Computed values

When Ba-substituted perovskite SrTiO3 (1 Ba on Sr sites per 4 formula units) ((111) film at -2% biaxial strain, space group Pm, pseudocubic axes a ≤ b ≤ c, single domain at 0 K and fixed strain) is calculated with r2SCAN+rVV10 with PBEsol's Born charges and ε∞ (remark: this method missed its lab check; a very soft mode makes the permittivity uncertain normal to the film; functionals disagree on how polar it is; for one orientation of the dopants; the cell is polar, so this may be a frozen ferroelectric's response; omits the quantum motion that keeps real SrTiO3 non-polar), the average static dielectric constant is 339, the static dielectric constant εs normal to the film plane is 550, the static dielectric constant along a is 339, the static dielectric constant along b is 340 and the zero-frequency relative permittivity for E ∥ c is 340.